DFT results

Within r2SCAN-L, boron-site selenium (9-fold site) in Nb₃B₄ (C2/m, monoclinic) (substituted fraction x = 1/20) (remark: doubtful: it includes the strain energy of another functional's geometry) is found to have a substitution energy of 4.97 eV.
In substituting for Zn (site 1 of 2) in Mg8LaZn4 (I4/mmm) (1 in 16) was studied in r2SCAN meta-GGA (remark: doubtful), where its DOS near EF (about ±0.4 eV) equals 0.304 states/eV per atom.
Within DFT-LDA, the (110) surface of TiAgCuAl (P4mm) (8.0 Å film) is found to have a DOS near EF (about ±0.2 eV) of 0.896 states/eV per atom.
Within MVS, Ga2Al2PAs3 (Cm) is found to have a computed widest gap in the density of states around EF of 2.041 eV and a computed gap between the highest occupied and lowest unoccupied levels of 2.041 eV.
Within PET-OMAD-S (machine-learned potential), InCdTlBr₆ (P312, trigonal) (remark: without LO-TO splitting) is found to have a highest-frequency Γ mode without LO–TO splitting of 176 1/cm.
Within WC, the neutral sulfur vacancy (site 4 of 4) in MnCu₄Si₂S₇ (P1, triclinic) (28-atom supercell) is found to have a computed widest gap in the density of states around EF of 0.733 eV and a computed gap between the highest occupied and lowest unoccupied levels of 0.733 eV.
Within HISS, the (110) surface of Mg₂C (Fm3̄m, cubic) (d_slab = 11.5 Å) is found to have a computed E_gap of 1.49 eV.
Within HISS+SOC, the (100) surface of Hg₂Cd₂MgS₅ (I4̄m2, tetragonal) (d_slab = 4.1 Å) is found to have a computed E_gap of 3.11 eV.